Computed values

Formula	Space group	System	Functional	Result
Sr2CaBN3	P4/mmm	-	r²SCAN	cell volume per atom 16.5 Å³/atom
TaRhSi	Pnma	-	r²SCAN	crystal density 11.92 g/cc; energy relative to the most stable decomposition products -150 meV atom⁻¹; E_coh per atom 6.91 eV/atom; Fermi-level density of states 0.17 per eV per atom
ScTi2N2	Immm	-	r²SCAN	net spin moment 0.00 μ_B/atom
Li5MnF8	Cmmm	-	derived from displacements and Berry phases for the dielectric response (r2SCAN+U)	frequency of the softest polar mode 161 cm⁻¹
MgZnPtO4	Imma	temperature: 300, grain: 20, mass of: Pt, mass: 24.3	Boltzmann equation in r2SCAN, with Pt's mass set to 24.3	wave-like tunneling fraction of the lattice thermal conductivity at room temperature from the Boltzmann transport equation in r2SCAN with the mass of one element altered 1.79 %; Γ_4ph/Γ_total of heat-carrying phonons at room temperature (r2SCAN, BTE, mass of one element changed) 5.3 %; Λ_50 at room temperature (phonon BTE, r2SCAN, mass of one element changed) 177.2 nm; r2SCAN phonon thermal conductivity in the a direction at room temperature from Boltzmann transport theory with one element's mass artificially altered 20.14 W m-1 K-1; b-axis lattice thermal conductivity at room temperature (BTE, r2SCAN) with the atomic mass of one element changed 27.80 W m-1 K-1; κ_ph ∥ c (300 K, phonon BTE, DFT-r2SCAN, modified mass for one element) 21.95 W m-1 K-1
NbMo3(111)	Fm-3m	-	r2SCAN+rVV10	surface energy per unit area 3.56 J/m^2
potassium triniobate	Cmcm	-	r²SCAN	enthalpy of formation -2.85 eV/atom
Ti4AlN2(001)	Cmcm	-	r²SCAN	surface energy per unit area 2.08 J/m^2
ScTi4N5	C2/m	-	r²SCAN	shear modulus of elasticity 192 GPa; elastic modulus (E) 468 GPa
Mg2HgF6	P-31m	-	r²SCAN	crystal density 5.28 g/cc; energy relative to the most stable decomposition products 35 meV atom⁻¹; E_coh per atom 4.08 eV/atom
Y2Th	R-3m	-	r²SCAN	crystal density 6.97 g/cc; energy relative to the most stable decomposition products 9 meV atom⁻¹; E_coh per atom 4.72 eV/atom; Fermi-level density of states 1.13 per eV per atom
KBaGdWO6(100)	F-43m	-	r²SCAN	ionization energy 4.34 eV
Cu2CdSiTe3S	Cm	-	r2SCANh	enthalpy of formation -0.36 eV/atom
BiAuO2	P2_1/m	gap: HSE06, wavelength: 633, thickness: 500	r2SCAN with spin-orbit coupling, by independent particles and with the shift to HSE06's gap, at 633 nm	real part of the refractive index at 633 nm including spin-orbit effects (provided the direct gap exceeds the photon energy) 2.90; birefringence Δn at 633 nm for a photon energy below the direct gap with spin-orbit coupling included 0.432
Ba5V5O14	P-3m1	gap: own, wavelength: 365, period: 100, width: 30, height: 150	Meep, on r2SCAN with the gap of VASP's r2SCAN	wire-grid polarizer extinction ratio at 365 nm 1.3 dB; wire-grid transmittance T at λ = 365 nm 92 %
4H-tin disulfide	P6_3mc	-	Boltzmann equation in r2SCAN+rVV10	relative coherence contribution to the lattice thermal conductivity at room temperature (BTE, r2SCAN) 0.87 %; lattice thermal conductivity anisotropy ratio κ_max/κ_min at room temperature (BTE, r2SCAN) 8.55; 300 K lattice thermal conductivity (LTC) in the lowest-κ direction from r2SCAN Boltzmann transport calculations 1.87 W m-1 K-1; r2SCAN BTE mode-averaged phonon linewidth normalized by frequency at room temperature 1.84 %; r2SCAN orientation-averaged lattice thermal conductivity κ_lat at room temperature (dispersion included for layered and chain crystals) 11.3 W m-1 K-1
Zn4TeSe2S	I-42m	-	r²SCAN	maximum directional lattice thermal conductivity at room temperature from the Boltzmann transport equation with r2SCAN 12.89 W m-1 K-1; r2SCAN isotope effect P = (κ_pure − κ_nat)/κ_nat on the lattice thermal conductivity at room temperature 4.5 %
Cu2HgGeSe3S(11-1)	Cm	-	r²SCAN	surface energy per unit area 0.40 J/m^2
tau-MnAl	P4/mmm	double counting: fixed, bands: r2scan, kelvin: 600, wavelength: 5000	r2SCAN+DMFT at 600 K with a fixed double counting	PM-phase bandgap E_g in the DMFT calculation of optical spectra 0.0 eV; DMFT-calculated reflectivity R at λ = 5000 nm 83 %; share of incident solar energy absorbed by a flat surface in DMFT 44.5 %
CaZrGeO5	P-1	-	Boltzmann equation in the hybrid HSE06	off-diagonal share of the lattice thermal conductivity at room temperature in an HSE06 BTE calculation 26.44 %; max/min LTC anisotropy at room temperature (DFT-HSE06 + BTE) 1.29; smallest principal value of the HSE06 BTE lattice thermal conductivity tensor at room temperature 1.97 W m-1 K-1; HSE06 average phonon linewidth-to-frequency ratio at room temperature 4.6 %; mean phonon thermal conductivity at room temperature from Boltzmann transport with the HSE06 hybrid functional 2.30 W m-1 K-1
Ta4Fe4Si7	I4/mmm	-	r²SCAN	enthalpy of formation -0.47 eV/atom
NiPd2Sn4	C2/m	-	isotropic Eliashberg theory in r2SCAN	isotropic Eliashberg T_c (r2SCAN) 0.0 K
double perovskite Sr2CaTeO6	-	-	HSE06	theoretical direct gap E_g^dir 5.48 eV
Mg2BiN	Pnma	-	HSE06	enthalpy of formation -0.31 eV/atom